Simulation summary

MnPd4 in I4/mmm
functional: GGA-PBEsol
density of states within about 0.2 eV of the Fermi energy: 1.178 states/eV per atom
near-E_F spin polarization: 21.01 %
largest single-site spin moment (m_max): 3.733 Bohr magnetons

NbTi3O8 in C222
functional: GGA-PBE
atomic volume: 12.1 A^3/atom

NiCu9 in P-6m2
functional: GGA-PBEsol
density of states within about 0.2 eV of the Fermi energy: 0.406 states/eV per atom
largest single-site spin moment (m_max): 0.102 Bohr magnetons

CdAsTe3 in C2/m, -1% biaxial strain in the (001) plane
functional: PBE+D3(BJ)
atomic volume: 30.3 A^3/atom